Computed values

anti-CdI2-type Ti2O [P-3m1] by hybrid DFT (HSE06) → density of states within about 0.4 eV of the Fermi level 0.254 states/eV per atom
Nb2Pd9Bi [P4/mmm] by WC → density of states within about 0.4 eV of the Fermi level 0.734 states/eV per atom
HfAu2 [I4/mmm], neutral missing gold atom, cell size N_atoms = 27 by DFT (r2SCAN) → density of states within about 0.4 eV of the Fermi level 0.456 states/eV per atom
Pt3Cu5 [Cmmm], copper-site zinc (site 1 of 3), substituted fraction x = 1/20 by DFT (PBEsol) → density of states within about 0.4 eV of the Fermi level 0.680 states/eV per atom
HfTaNbTe6 [Cm] by r²SCAN+D3(BJ) → density of states within about 0.4 eV of the Fermi level 0.513 states/eV per atom, energy of mixing from HfTa2Te6 and HfNb2Te6 in the C2/m structure -1.488 meV/atom
Zr4C3P [R-3m], neutral missing zirconium atom (3-fold site), cell size N_atoms = 32 by DFT (r2SCAN) → density of states within about 0.4 eV of the Fermi level 0.245 states/eV per atom
TaMoCo5Pt [Amm2] by AM05 → density of states within about 0.4 eV of the Fermi level 0.912 states/eV per atom, spin polarisation near the Fermi level -6.65 %, largest spin moment on one atom 0.388 μB
Rh3Zn [I4/mmm], zinc-site lithium, substituted fraction x = 1/8 by r²SCAN+SOC → density of states within about 0.4 eV of the Fermi level 0.838 states/eV per atom
SrCu [Pnma], neutral native strontium interstitial, cell size N_atoms = 32 by OFR2 → density of states within about 0.4 eV of the Fermi level 0.598 states/eV per atom
Fe2B2O5 [P-1] by DFT (PBEsol) → density of states within about 0.4 eV of the Fermi level 0.205 states/eV per atom, spin polarisation near the Fermi level -99.85 %, largest spin moment on one atom 3.467 μB
PtNi2Cu5 [Pbam], platinum-site silver, substituted fraction x = 1/4 by MS-PBEl → density of states within about 0.4 eV of the Fermi level 0.772 states/eV per atom
MgLaCoAl2 [P4/mmm], cobalt-site platinum, substituted fraction x = 1/8 by AM05 → density of states within about 0.4 eV of the Fermi level 0.436 states/eV per atom
Mg4Rh7As6 [Im-3m], Mn substituting for Mg, 1 in 8 by AM05 → density of states within about 0.4 eV of the Fermi level 0.369 states/eV per atom, spin polarisation near the Fermi level -2.15 %, net spin moment of the cell 4.236 μB, largest spin moment on one atom 3.962 μB
Y3Pt12Sn [P4/mmm], neutral Sn interstitial, 32-atom cell by DFT (r2SCAN) → density of states within about 0.4 eV of the Fermi level 0.388 states/eV per atom
VPt12Au3 [P4/mmm] by vdW-DF3-opt1 → density of states within about 0.4 eV of the Fermi level 1.104 states/eV per atom
LaYSbO2 [I4mm], N substituting for O, 1 in 10 by DFT (PBEsol) → density of states within about 0.4 eV of the Fermi level 0.183 states/eV per atom
LaNiAuSn2 [Cmme], tin-site bismuth (5-fold site), substituted fraction x = 1/12 by DFT (r2SCAN) → density of states within about 0.4 eV of the Fermi level 0.393 states/eV per atom
V3Se2S2 [Cm] by PBEsol+SOC → density of states within about 0.4 eV of the Fermi level 0.588 states/eV per atom, largest spin moment on one atom 1.754 μB, largest orbital moment on one atom, in size 0.021 μB
TaMoN2 [P2] by DFT (PBEsol) → density of states within about 0.4 eV of the Fermi level 0.384 states/eV per atom, shear modulus (Hill average) 203.3 GPa, Young's modulus (Hill average) 514.8 GPa, Poisson's ratio (Hill average) 0.266, longitudinal speed of sound in a polycrystal 7.191 km/s, transverse speed of sound in a polycrystal 4.062 km/s
RuPt2CuAl8 [P422] by DFT (r2SCAN) (remark: doubtful: the cells may differ in a second way, such as a distortion that only some of them made, so their differences needn't come from the stated change) → density of states within about 0.4 eV of the Fermi level 0.415 states/eV per atom
Zr3IrGa5 [P31m] by rev-vdW-DF2 → density of states within about 0.4 eV of the Fermi level 0.428 states/eV per atom
Y2Sc2BiTe3 [Cmmm] by DFT (r2SCAN) → density of states within about 0.4 eV of the Fermi level 0.650 states/eV per atom, shear modulus (Hill average) 31.15 GPa, Young's modulus (Hill average) 80.23 GPa, energy of mixing from Sc4BiTe3 and Y4BiTe3 in the Cmmm structure 22.17 meV/atom, Poisson's ratio (Hill average) 0.288, longitudinal speed of sound in a polycrystal 4.057 km/s
HfFe6Ga6 [Immm], neutral Ga vacancy (site 3 of 3), 26-atom cell by DFT (PBEsol) → density of states within about 0.4 eV of the Fermi level 0.644 states/eV per atom, spin polarisation near the Fermi level -27.81 %, net spin moment of the cell 21.35 μB, largest spin moment on one atom 1.958 μB
W2NCl8 [P-1] by hybrid DFT (HSE06) → density of states within about 0.4 eV of the Fermi level 0.257 states/eV per atom
La5GeSe4 [I4/m], neutral missing lanthanum atom (next to 1 Ge and 5 Se), cell size N_atoms = 30 by r²SCAN+SOC → density of states within about 0.4 eV of the Fermi level 0.405 states/eV per atom
La2Ni4P3 [I-4m2] by r²SCAN+SOC → density of states within about 0.4 eV of the Fermi level 0.358 states/eV per atom
HfZr3NbN5 [R3m] by SG4 → density of states within about 0.4 eV of the Fermi level 0.336 states/eV per atom
CaScSb [P4/nmm], neutral native antimony interstitial, cell size N_atoms = 24 by DFT (r2SCAN) → density of states within about 0.4 eV of the Fermi level 0.793 states/eV per atom
Ta2CS2, Nb substituting for Ta in a sheet, 1 in 14 by hybrid DFT (HSE06) → density of states within about 0.4 eV of the Fermi level 0.220 states/eV per atom
VPd3 [Pm-3m] by HISS → density of states within about 0.4 eV of the Fermi level 0.452 states/eV per atom, spin polarisation near the Fermi level 17.42 %, largest spin moment on one atom 2.030 μB
TaWSe2Te2 [P3m1] by optB88-vdW → density of states within about 0.4 eV of the Fermi level 0.414 states/eV per atom
cubic Laves phase ScIr2 by MS2 → density of states within about 0.4 eV of the Fermi level 0.784 states/eV per atom